Q: What does HSE06 give for GaVO₄ (space group Cmcm, #63) (under uniaxial strain of -1.5% in the [100] direction)?
A: The computed band gap is 4.90 eV.

Task: estimate the r2SCAN result for Ba5SrTi4O14 (space group Amm2) (+1% uniaxial strain along [001]).
Answer: computed band gap 2.31 eV